formula  system  functional  shortest C-Cu distance [Å]  Bader charge of the C solute [e]  expansion normal to the boundary, relative to the clean one [Å]
C at the Σ9 (221)[1-10] symmetric tilt boundary in face-centred cubic Cu  interstitial impurity, 2.61 impurity atoms per nm²  r2SCAN  2.00  -1.01  0.10